{"formula": "Ta6C5", "sg": "C2/m, #12", "xc": "DFT-r2SCAN", "unscreened Drude plasma energy [eV]": 3.90, "lowest bare plasma energy over all polarisations [eV]": 3.45, "position of the lowest plasmon resonance [eV]": 23.59, "plasmonic FOM (−Re ε/Im ε) at 633 nm": 0.07, "opaque-surface solar absorptance α_sol [%]": 39, "T_vis of a 10 nm film [%]": 18}
{"formula": "CaPtGa3", "sg": "I4mm", "xc": "DFT-r2SCAN", "unscreened Drude plasma energy [eV]": 6.04, "lowest bare plasma energy over all polarisations [eV]": 5.86, "position of the lowest plasmon resonance [eV]": 13.84, "plasmonic FOM (−Re ε/Im ε) at 633 nm": 0.79, "opaque-surface solar absorptance α_sol [%]": 32, "T_vis of a 10 nm film [%]": 27}